Calculated properties

a-InGaZnO4 (cooling rate 3 K/ps), O atom (neighbours Ga at 1.84 Å (which has 4 O), Ga at 1.86 Å (4 O), In at 2.18 Å (5 O)), defect-free, quenched sample 3 by HSE06 ΔSCF on r²SCAN geometries (remark: not checked against measurements; a learned potential made the glass) => O 1s XPS binding energy shift vs. the mean over O atoms in the defect-free film 0.44 eV
amorphous SiO2 with 4.1 F per nm², O atom (in Cl3MoO; bonded to Mo) of reacted MoOCl4 (split into Cl3MoO (on O) and Cl (on Si)), coverage 0.69 per nm² by PBEsol ΔSCF on r²SCAN+rVV10 geometries (remark: not checked against measurements; one small patch, and a learned potential made the glass; the surface is metastable, as it has a lower form; other products may be lower) => O 1s core-level shift with respect to Mo-bound O in gaseous MoOCl4 -0.74 eV